crystal, symmetry, system, method, result
tetragonal PdAuAl4(101), P4/mmm, 6.9 Å film, r2SCAN+D3(BJ)-ATM+SOC, E_vac − E_F 4.30 eV
hexagonal Ba3FeN3, P63/m, -, r²SCAN, DOS near E_F (about ±0.4 eV) 0.161 states/eV per atom; highest spin moment of any atom 1.694 Bohr magnetons
Ti3C2Si MAX phase, -, -, WC, DOS near E_F (about ±0.4 eV) 0.313 states/eV per atom
matlockite-type BaFI(100), P4/nmm, 9.2 Å film, PBEsol+D3, valence band maximum below the vacuum level 4.99 eV